| Formula | Space group | Case | Theory | Remark | Result |
|---|---|---|---|---|---|
| antipolar orthorhombic (Pbca) ZrO2 with Sc on 6.25% of the cation sites and compensating vacancies on 1.56% of the O sites | - | clamped to the polar phase's (111) plane at -2% biaxial strain, in its own lowest orientation, one quasi-random Zr30Sc2O63 cell | r2SCAN+rVV10 | not checked against measurements | total energy relative to the ferroelectric orthorhombic (Pca2_1) film -15.2 meV per formula unit |
| single K atom on free-standing graphene with a six-atom vacancy (one ring removed) whose 6 edge atoms are each terminated by one F | - | - | rev-vdW-DF2 on r2SCAN+rVV10 geometries | not checked against measurements | ΔE‡ for passage through the sheet, relative to the landing site 1.85 eV |
| an isolated pair of neutral Mg and Ti atoms | - | lowest electronic state found, spin-unrestricted | scalar-relativistic CCSD(T) | unlike r2SCAN's | number of unpaired electrons (n$_α$ − n$_β$) at r = 1.4 Å 0.00; number of unpaired electrons (n$_α$ − n$_β$) at r = 1.5 Å 0.00; number of unpaired electrons (n$_α$ − n$_β$) at r = 1.6 Å 0.00 |
| titanium monosilicide | Pnma | 0.2 at.% Ti-rich | RPBE + dilute-defect thermodynamics | the same calculation in r2SCAN missed its lab check on diffusion in compounds; a lower path may exist | total effective activation energy Q$_b$ for diffusion parallel to the b axis by the Si antisite/vacancy defect pair at 300 °C, sum of formation and migration terms 11.91 eV |